| Formula | Case | Theory | Remark | ¹⁷O quadrupolar coupling constant C_Q [MHz] |
|---|---|---|---|---|
| non-crystalline InGaZnO4 formed by cooling at 270 kelvin per picosecond | O atom (bonded to 3 In and 1 Zn at 2.10 to 2.27 Å), pristine structure from quench run 1 | LAK on r2SCAN geometries | such values missed their lab check; a learned potential made the glass | -3.04 |